DFT results

BEEF-vdW predicts that K2LiScI3Br3 (space group Cm, no. 8) has an enthalpy of mixing ΔH_mix from the I4/m end members K2LiScBr6 and K2LiScI6 of 0.234 meV per atom.